Compound  Space group  Theory  Binding energy of the lowest singlet exciton by the Bethe-Salpeter equation [eV]  Height of the first bright exciton above the lowest singlet [meV]  Height of the lowest singlet exciton above the lowest triplet [meV]
rhombohedral Br3 Ga1 Sn1  R-3  the Bethe-Salpeter equation (on r2SCAN's bands)  0.233  0.000  63.4